Simulation summary

Q: What does DD-PBE0 give for the F dopant at the O site of amorphous In-Ga-O with cation ratio In:Ga = 2:1 (at an O site originally bonded to In at 2.08 Å, In at 2.14 Å, In at 2.15 Å, In at 2.40 Å, Fermi level at the conduction band minimum, against ½F2 and ½O2) (remark: a learned potential made the glass; not checked against measurements; one site in one model)?
A: The defect formation energy E^f[X^q] for q = +1 is -1.18 eV and the defect formation energy E^f[X^q] for q = -1 is 1.17 eV.

Task: estimate the DD-PBE0 result for the F dopant at the O site of amorphous In-Ga-O with cation ratio In:Ga = 1:2 (at an O site originally bonded to Ga at 1.87 Å, Ga at 1.88 Å, Ga at 2.04 Å, Fermi level at the conduction band minimum, against ½F2 and ½O2) (remark: a learned potential made the glass; not checked against measurements; one site in one model).
Answer: defect formation energy E^f[X^q] for q = +1 0.25 eV and defect formation energy E^f[X^q] for q = -1 0.72 eV

Q: What does DFT-HSE06 give for substitutional F at the O site in amorphous In2O3 (mean over 4 sites with 2 In around the defect's anion, Fermi level at the conduction band minimum, against ½F2 and ½O2) (remark: a learned potential made the glass; not checked against measurements; the sites that gave a value needn't be typical; some sites trap no further electrons; some of its traps are shallow in r2SCAN, and may ionise in a larger cell)?
A: The defect formation energy E^f[X^q] for q = -1 is 1.02 eV.

Q: What does HISS give for V_O near the a-Al2O3/a-SiO2 interface (2.6 Å into the amorphous Al2O3 from interface 1, at a site bonded to 3 Al, Fermi level at the VBM of amorphous Al2O3, against O2 molecules) (remark: one site in one model; not checked against measurements)?
A: The E^f (q = +1) is 1.56 eV, the E^f (q = 0) is 6.24 eV and the E^f (q = -1) is 13.07 eV.

Q: What does HISS give for N on O's site in amorphous InGaZnO4 of low density (5.24 g/cm³) (at an O site originally bonded to Ga at 1.84 Å, Ga at 1.84 Å, Zn at 2.04 Å, Fermi level at the conduction band minimum, against ½N2 and ½O2) (remark: a learned potential made the glass; not checked against measurements, and a related check on crystals missed; one site in one model)?
A: The defect formation energy E^f[X^q] for q = +1 is 6.32 eV and the defect formation energy E^f[X^q] for q = -1 is 3.72 eV.

Task: estimate the r²SCAN+rVV10//rev-vdW-DF2 result for CH2N adspecies on the Si termination of TaSi2(10-12) (remark: the same calculation in rev-vdW-DF2 missed its lab check; the surface itself rearranges).
Answer: formation energy (gas-phase references: CH4, NH3, H2) 0.71 eV

Task: estimate the HSE06 (relaxed in HSE06) result for the Cl dopant at the O site of amorphous In-Zn-O with cation ratio In:Zn = 5:1 (at an O site originally bonded to Zn at 1.93 Å, In at 2.10 Å, In at 2.14 Å, Fermi level at the conduction band minimum, against ½Cl2 and ½O2) (remark: a learned potential made the glass; not checked against measurements; one site in one model).
Answer: defect formation energy E^f[X^q] for q = +1 0.48 eV

Q: What does RPBE//rev-vdW-DF2 give for SiH2SiH2 adspecies on the Si termination of tetragonal MoSi2(112) (remark: the same calculation in rev-vdW-DF2 missed its lab check; some starts fell apart, so it may be short-lived)?
A: The reaction energy of formation from gaseous SiH4 and gaseous H2 is -0.58 eV.